According to r²SCAN, SrV$_2$As$_2$ (space group I4/mmm) has a resistivity times mean free path along worst axis of 49.7 ×10⁻¹⁶ Ω m².

At the r²SCAN level, NbVC (space group P3m1) shows a resistivity times mean free path along worst axis of 25.6 ×10⁻¹⁶ Ω m².

According to r²SCAN, TaCrIr$_2$ (space group I4/mmm) has a resistivity times mean free path along worst axis of 16.9 ×10⁻¹⁶ Ω m².

According to r²SCAN, La$_2$YAl (space group P4mm) has a resistivity times mean free path along worst axis of 79.9 ×10⁻¹⁶ Ω m².

According to r²SCAN, La3RhAg (space group Pnma) has a resistivity times mean free path along worst axis of 40.2 ×10⁻¹⁶ Ω m².

At the r²SCAN level, the cerium cobalt germanide CeCo₂Ge₂ (space group I4/mmm) shows a resistivity times mean free path along worst axis of 16.0 ×10⁻¹⁶ Ω m² and a spin polarisation of current of 75 %.

At the r²SCAN level, Ca$_4$IrGa (space group C2/c) shows a resistivity times mean free path along worst axis of 49.4 ×10⁻¹⁶ Ω m².

At the r²SCAN level, USiSe (space group I4/mmm) shows a resistivity times mean free path along worst axis of 190 ×10⁻¹⁶ Ω m² and a spin polarisation of current of -82 %.

At the r²SCAN level, Rh$_3$PdSi$_2$ (space group Pmc2$_1$) shows a resistivity times mean free path along worst axis of 23.7 ×10⁻¹⁶ Ω m².

According to r²SCAN, V12IrAl3 (space group Pmmm) has a resistivity times mean free path along worst axis of 19.1 ×10⁻¹⁶ Ω m².

According to r²SCAN, La$_2$Au$_2$Si$_3$ (space group Cmcm) has a resistivity times mean free path along worst axis of 75.4 ×10⁻¹⁶ Ω m².

At the r²SCAN level, CaAu2Ga2 (space group I4/mmm) shows a resistivity times mean free path along worst axis of 14.5 ×10⁻¹⁶ Ω m².

According to r²SCAN, Sc$_7$P$_3$ (space group P6$_3$mc) has a resistivity times mean free path along worst axis of 87.2 ×10⁻¹⁶ Ω m² and a spin polarisation of current of -20 %.

At the r²SCAN level, Fe4Pd7Pt (space group P-1) shows a resistivity times mean free path along worst axis of 16.8 ×10⁻¹⁶ Ω m² and a spin polarisation of current of 65 %.

At the r²SCAN level, Hf$_4$Rh$_3$Cu (space group I4/mmm) shows a resistivity times mean free path along worst axis of 13.4 ×10⁻¹⁶ Ω m².

According to r²SCAN, Sc$_3$RuRh$_2$Al$_3$ (space group P$\bar{6}$2m) has a resistivity times mean free path along worst axis of 16.8 ×10⁻¹⁶ Ω m².

According to r²SCAN, YRh$_5$InAs$_2$ (space group P4/mmm) has a resistivity times mean free path along worst axis of 31.4 ×10⁻¹⁶ Ω m².

At the r2SCAN+rVV10 level, Ba$_8$Rh$_2$Pt (space group C2/m) shows a resistivity times mean free path along worst axis of 53.4 ×10⁻¹⁶ Ω m².

At the r²SCAN level, La$_5$AuGa$_4$ (space group P4/mmm) shows a resistivity times mean free path along worst axis of 34.0 ×10⁻¹⁶ Ω m².

At the r²SCAN level, VFeCoIr (space group Pmmm) shows a resistivity times mean free path along worst axis of 12.4 ×10⁻¹⁶ Ω m² and a spin polarisation of current of -54 %.

At the r²SCAN level, U$_2$ScB$_6$C$_3$ (space group P6/mmm) shows a resistivity times mean free path along worst axis of 27.3 ×10⁻¹⁶ Ω m².

At the r²SCAN level, Y2Rh3Sn5 (space group Cmc21) shows a resistivity times mean free path along worst axis of 97.3 ×10⁻¹⁶ Ω m².

According to r²SCAN, Ag$_3$Ga$_2$Al (space group Pmmn) has a resistivity times mean free path along worst axis of 15.2 ×10⁻¹⁶ Ω m².

According to r²SCAN, Nb$_3$Mn$_2$Al$_3$ (space group Immm) has a resistivity times mean free path along worst axis of 36.6 ×10⁻¹⁶ Ω m².

At the r²SCAN level, Ti$_2$MoNi$_9$ (space group P4/mmm) shows a resistivity times mean free path along worst axis of 52.8 ×10⁻¹⁶ Ω m² and a spin polarisation of current of 10 %.

According to r²SCAN, Sc$_2$Co$_7$ (space group C2/m) has a resistivity times mean free path along worst axis of 15.0 ×10⁻¹⁶ Ω m² and a spin polarisation of current of 69 %.

At the r²SCAN level, Sc$_3$ZnO (space group P6$_3$/m) shows a resistivity times mean free path along worst axis of 70.3 ×10⁻¹⁶ Ω m² and a spin polarisation of current of 76 %.

At the r²SCAN level, Ba$_2$Ca$_3$Rh$_2$ (space group C2/m) shows a resistivity times mean free path along worst axis of 47.4 ×10⁻¹⁶ Ω m².

At the r²SCAN level, Sc2ZrGa6 (space group P6/mmm) shows a resistivity times mean free path along worst axis of 25.0 ×10⁻¹⁶ Ω m².

According to r²SCAN, YbCuAs2 (space group P4/nmm) has a resistivity times mean free path along worst axis of 33.0 ×10⁻¹⁶ Ω m².

At the r²SCAN level, CaNi$_2$Ga$_2$ (space group I4/mmm) shows a resistivity times mean free path along worst axis of 15.8 ×10⁻¹⁶ Ω m².

At the r2SCAN+rVV10 level, Sr$_2$Pd$_4$Bi$_3$Sb (space group P$\bar{4}$m2) shows a resistivity times mean free path along worst axis of 52.5 ×10⁻¹⁶ Ω m².